[r2SCAN+D3(BJ)-ATM] Mg2SnSiN4 (space group P21): average electronic part of the relative permittivity = 4.774, direction-averaged n(0) = 2.185
[DFT (PBEsol)] ordered Cs0.5K0.5Pt2Se3 (space group R3m) (remark: doubtful): average electronic part of the relative permittivity = 9.801, direction-averaged n(0) = 3.131
[DFT (PBEsol)] ordered Sc0.25Ga0.25Al0.5N (space group Pm): average electronic part of the relative permittivity = 5.577, direction-averaged n(0) = 2.362
[DFT (PBEsol)] K3NaTeSO8 (space group P3m1): average electronic part of the relative permittivity = 2.584, direction-averaged n(0) = 1.607, birefringence Δn (n_e − n_o) = 0.013
[DFT (PBEsol)] macedonite (PbTiO3): average electronic part of the relative permittivity = 7.191, direction-averaged n(0) = 2.682; vs observed: electronic permittivity = 7 (300 K), refractive index = 2.75 (tetragonal, at 589 nm)
[DFT (PBEsol)] chalcopyrite CdSiAs2 (space group I-42d) (remark: doubtful): average electronic part of the relative permittivity = 13.73, direction-averaged n(0) = 3.705; vs observed: electronic permittivity = 11.6 (in the basal plane)
[DFT (PBEsol)] RuAsP (space group Pmn2_1) (remark: doubtful): average electronic part of the relative permittivity = 21.30, direction-averaged n(0) = 4.616
[DFT (PBEsol)] CsKPdF6 (space group F-43m): average electronic part of the relative permittivity = 2.345, direction-averaged n(0) = 1.531, birefringence Δn (n_e − n_o) = 0.000
[DFT (PBEsol)] ordered AlP0.5As0.5 (space group Pmc2_1): average electronic part of the relative permittivity = 8.982, direction-averaged n(0) = 2.997
[DFT (PBEsol)] ordered Ge1.5Si1.5N4 (space group Pm): average electronic part of the relative permittivity = 4.709, direction-averaged n(0) = 2.170
[DFT (PBEsol)] ordered ZnSe0.25S0.75 (space group P-43m): average electronic part of the relative permittivity = 6.387, direction-averaged n(0) = 2.527, birefringence Δn (n_e − n_o) = 0.000
[PBE+D3(BJ)] CsB3H3 (space group Fm-3m): average electronic part of the relative permittivity = 2.832, direction-averaged n(0) = 1.683, birefringence Δn (n_e − n_o) = 0.000
[DFT (PBE)] Ga3PN2 (space group Cmc2_1): average electronic part of the relative permittivity = 8.156, direction-averaged n(0) = 2.856
[DFT (LDA)] cubic SrTiO3 (space group Pm-3m): average electronic part of the relative permittivity = 6.369, direction-averaged n(0) = 2.524, birefringence Δn (n_e − n_o) = 0.000; vs observed: electronic permittivity = 6.1 (refractive index squared), refractive index = 2.41 (cubic, mean index); SrTiO3 (phase not stated): size of the birefringence = 0.0024 (single crystal, fully 18O-substituted, approximate low-temperature maximum, under 1.40 kV/cm along [110], rotating analyzer)
[DFT (PBE)] Al4AsPSb2 (space group Pm) (remark: doubtful): average electronic part of the relative permittivity = 10.80, direction-averaged n(0) = 3.286
[PBE+D3(BJ)] ZrS3 (space group P21/m) (remark: doubtful): average electronic part of the relative permittivity = 8.022, direction-averaged n(0) = 2.832
[DFT (PBE)] Ca3MgF8 (space group Immm): average electronic part of the relative permittivity = 2.073, direction-averaged n(0) = 1.440
[DFT (PBE)] AlBN2 (space group P-4m2): average electronic part of the relative permittivity = 4.779
[r2SCAN+D3(BJ)-ATM] Sc2GaAl3N6 (space group C2/m): average electronic part of the relative permittivity = 6.828
[DFT (PBE)] spinel MgRh2O4 (space group Fd-3m) (remark: doubtful): average electronic part of the relative permittivity = 7.091, direction-averaged n(0) = 2.663
[DFT (PBEsol)] orthorhombic InS: average electronic part of the relative permittivity = 10.41, direction-averaged n(0) = 3.227
[DFT (PBE)] ordered Ge2Sn0.5Si0.5N4 (space group R3m): average electronic part of the relative permittivity = 6.620, direction-averaged n(0) = 2.573
[DFT (PBE)] ordered Sn0.5Ge0.5F2 (space group C222_1): average electronic part of the relative permittivity = 3.009, direction-averaged n(0) = 1.734
[DFT (PBE)] ordered AlAs0.5P0.25Sb0.25 (space group Pm) (remark: doubtful): average electronic part of the relative permittivity = 10.05, direction-averaged n(0) = 3.170
[PBE+D3(BJ)] LaYI6 (space group R3): average electronic part of the relative permittivity = 4.416, direction-averaged n(0) = 2.101, birefringence Δn (n_e − n_o) = -0.108
[DFT (PBE)] rock-salt AgCl (space group Fm-3m): average electronic part of the relative permittivity = 4.947, direction-averaged n(0) = 2.224, birefringence Δn (n_e − n_o) = 0.000; vs observed: electronic permittivity = 4.04 (square of refractive index), refractive index = 2.07 (printed as n_e)
[DFT (PBE)] Ba2SnO4 (space group Pbam): average electronic part of the relative permittivity = 4.359, direction-averaged n(0) = 2.088
[DFT (PBEsol)] Ba2SrCl6 (space group P-62m): average electronic part of the relative permittivity = 3.429, direction-averaged n(0) = 1.852, birefringence Δn (n_e − n_o) = -0.033
[DFT (PBE)] RbNaH2 (space group P4/mmm): average electronic part of the relative permittivity = 3.083, direction-averaged n(0) = 1.756, birefringence Δn (n_e − n_o) = -0.015
[DFT (PBEsol)] RhTaO4 (space group I4_1md) (remark: doubtful): average electronic part of the relative permittivity = 9.363, direction-averaged n(0) = 3.060
[DFT (PBEsol)] TiGe2O6 (space group C2): average electronic part of the relative permittivity = 3.263, direction-averaged n(0) = 1.806
[DFT (PBEsol)] YLu3O6 (space group Cm): average electronic part of the relative permittivity = 4.599, direction-averaged n(0) = 2.144